Computed values

## VBa₃O₆ (Cmc2₁, orthorhombic)
MACE-MPA-0 (machine-learned potential) results
remark: doubtful: the cell is unstable against strain in DFT
K0: 50 GPa

## ZnCu₂Br₄ (P4̄2m, tetragonal)
r²SCAN results
K0: 28 GPa

## CdMgS₂ (Cm, monoclinic)
PET-MAD-S 1.6 (machine-learned potential) results
K0: 59 GPa

## CdPb₄SeSTe₃ (Cm, monoclinic)
PET-OMat-S (machine-learned potential) results
K0: 34 GPa

## Co₃ZnTe₄O₁₂ (P1̄, triclinic)
HSE results
remark: not the ground state
K0: 89 GPa

## CoAuNa₂O₄ (Amm2, orthorhombic)
MACE-MPA-0 (machine-learned potential) results
remark: not the ground state
K0: 42 GPa

## VTi₂C (P6₃/mmc, hexagonal)
PET-OMat-S (machine-learned potential) results
K0: 141 GPa

## Be₂SrPAs (I4mm, tetragonal)
GGA-PBEsol results
K0: 71 GPa

## Hg₉Cd₃S₁₀Se₂ (Pm, monoclinic)
Stillinger-Weber (force field) results
K0: 64 GPa

## In₄AuAg (I422, tetragonal)
r²SCAN results
K0: 67 GPa

## Ca2RuSi2 (C2/m)
PET-MAD-S 1.6 (machine-learned potential) results
K0: 53 GPa

## Ir₃TaSi₂ (P4/mmm, tetragonal)
MACE-MPA-0 (machine-learned potential) results
K0: 316 GPa

## Zn₄Zr₅Mg (P4/mmm, tetragonal)
PET-OMat-S (machine-learned potential) results
K0: 90 GPa

## Ba₂SeS₃ (P1, triclinic)
GGA-PBEsol results
K0: 39 GPa

## Sn₂BaTe₃ (P3̄m1, trigonal)
GGA-PBEsol results
K0: 41 GPa

## Ga₃InAsSb₃ (Cm, monoclinic)
GGA-PBEsol results
K0: 60 GPa

## OsRuPu₂B₈ (Amm2, orthorhombic)
PET-OMat-S (machine-learned potential) results
remark: not the ground state
K0: 225 GPa

## ZnFeTi₄ (P4/mmm, tetragonal)
MACE-MPA-0 (machine-learned potential) results
K0: 136 GPa

## SnCuPd₄ (C2/m, monoclinic)
GGA-PBEsol results
K0: 179 GPa

## MoWNb₂ (Fm3̄m, cubic)
GGA-PBEsol results
K0: 242 GPa

## K2Cd2SSe2 (C2/m)
GGA-PBEsol results
K0: 21 GPa

## ZnSnCSe (I212121)
PET-OMat-S (machine-learned potential) results
K0: 72 GPa

## Sn₂Sc₆O (P3̄m1, trigonal)
GGA-PBEsol results
K0: 88 GPa

## Pb₄Mg₄Te₃SSe₄ (P1, triclinic)
SevenNet-l3i5 (machine-learned potential) results
K0: 43 GPa

## ZnBeS₂ (Pmc2₁, orthorhombic)
GGA-PBEsol results
K0: 87 GPa

## ZnCd₃S₂Te₂ (P3m1, trigonal)
Stillinger-Weber (force field) results
K0: 54 GPa

## Al₇P₄SbAs₂ (P1, triclinic)
GGA-PBEsol results
K0: 77 GPa

## Zr₄C₂SbS (P6̄m2, hexagonal)
PET-OMat-S (machine-learned potential) results
K0: 142 GPa

## ZnNi₆Hf (P6̄m2, hexagonal)
r²SCAN results
K0: 190 GPa

## GaIn₂BNP₃ (P1, triclinic)
MACE-MPA-0 (machine-learned potential) results
K0: 68 GPa

## CrZn4 (I4/m)
MACE-MPA-0 (machine-learned potential) results
K0: 76 GPa

## CuKS (Pnma, orthorhombic)
GGA-PBEsol results
K0: 19 GPa